DFT results

TiSnS2Te2 (P3m1), Bi on the Sn site (BiSn), 1 in every 4 substituted by optB88-vdW => density of states within about 0.4 eV of the Fermi energy 0.398 states/eV per atom